compound  system  method  remark  result
bare Ru(0001) slab  F atom (bonded to S; one of 2 alike) of intact adsorbed SF4, θ = 0.99 nm⁻²  RPBE ΔSCF on r²SCAN+rVV10 geometries  not checked against measurements; at best metastable, as a reacted form is lower  ΔE$_{B}$(F 1s) + Φ(adsorbate-free surface), relative to gaseous SF$_{4}$ F bonded to S at 1.56 Å -5.51 eV
pristine monoclinic HfO$_{2}$(001)  F atom (bonded to W, and to Hf of the surface; F-W 2.15 Å, F-surface Hf 2.13 Å) of intact adsorbed WF6, θ = 0.95 nm⁻²  r²SCAN ΔSCF on r²SCAN+rVV10 geometries  not checked against measurements; the surface is metastable, as it has a lower form; at best metastable, as a reacted form is lower; a bond of the surface opens  F 1s XPS chemical shift referenced to the F atom bonded to W in the free WF$_{6}$ molecule -2.17 eV; initial-state term of ΔE$_{B}$(F 1s) relative to F attached to W in WF$_{6}$ gas -0.93 eV; core-hole screening part of the F 1s CLS relative to F bonded to W in an isolated WF$_{6}$ molecule -1.24 eV